Computed values

Ti2RuC (P6_3/mmc) was studied in r2SCAN, where its frequency of the lowest Γ-point optical mode (negative values denote imaginary frequencies) equals 50.71 cm⁻¹.
Within PET-OMAD-S (machine-learned potential), In2AlSbAs2 (P-3m1) is found to have a frequency of the lowest Γ-point optical mode (negative values denote imaginary frequencies) of 61.67 cm⁻¹.
MgSnH6 (P312) was studied in PBEsol, where its frequency of the lowest Γ-point optical mode (negative values denote imaginary frequencies) equals 187.6 cm⁻¹.
Within SevenNet-0 (machine-learned potential), Li3PO4 (I-42m) is found to have a frequency of the lowest Γ-point optical mode (negative values denote imaginary frequencies) of 222.1 cm⁻¹.
Sc3Ag3VSe8 (R-3m) was studied in PET-OMat-S (machine-learned potential), where its frequency of the lowest Γ-point optical mode (negative values denote imaginary frequencies) equals -25.57 cm⁻¹.
Within LDA, Cs2TlCl5 (I4mm) is found to have a frequency of the lowest Γ-point optical mode (negative values denote imaginary frequencies) of 32.44 cm⁻¹.
Sc2GeO5 (C2/c) (uniaxial strain ∥ [010]: -2%) was studied in r2SCAN, where its frequency of the lowest Γ-point optical mode (negative values denote imaginary frequencies) equals 97.18 cm⁻¹, its mean high-frequency relative permittivity equals 3.673 and its directionally averaged long-wavelength refractive index equals 1.917.
Within MACE-MPA-0 (machine-learned potential), HfTi2Ga4 (Immm) is found to have a frequency of the lowest Γ-point optical mode (negative values denote imaginary frequencies) of 78.88 cm⁻¹.
matlockite-type BaFI was studied in PET-OMat-S (machine-learned potential), where its frequency of the lowest Γ-point optical mode (negative values denote imaginary frequencies) equals 57.60 cm⁻¹.
Within PBEsol, TiMo2AlC2 (P6_3/mmc) is found to have a frequency of the lowest Γ-point optical mode (negative values denote imaginary frequencies) of 69.92 cm⁻¹.
SrLi2Au2Al2 (R-3m) was studied in HSE06, where its frequency of the lowest Γ-point optical mode (negative values denote imaginary frequencies) equals 32.97 cm⁻¹.
hexalithium uranate (Li6UO6) (R-3m) ((0001) plane strained biaxially by +2%) was studied in r2SCAN, where its frequency of the lowest Γ-point optical mode (negative values denote imaginary frequencies) equals 73.44 cm⁻¹, its mean high-frequency relative permittivity equals 3.027, its directionally averaged long-wavelength refractive index equals 1.740 and its optical birefringence (extraordinary minus ordinary) equals -0.076.
MgZrIrIn (F-43m) was studied in SevenNet-0 (machine-learned potential), where its frequency of the lowest Γ-point optical mode (negative values denote imaginary frequencies) equals 73.33 cm⁻¹.
Within r2SCAN, MgAu5Hg2 (I4/mmm) is found to have a frequency of the lowest Γ-point optical mode (negative values denote imaginary frequencies) of 27.51 cm⁻¹.
MgLa4Ag2Zn (R-3m) was studied in PET-OMat-S (machine-learned potential), where its frequency of the lowest Γ-point optical mode (negative values denote imaginary frequencies) equals 41.36 cm⁻¹.
Sc2CoAlO6 (R3) was studied in SevenNet-l3i5 (machine-learned potential), where its frequency of the lowest Γ-point optical mode (negative values denote imaginary frequencies) equals 135.7 cm⁻¹.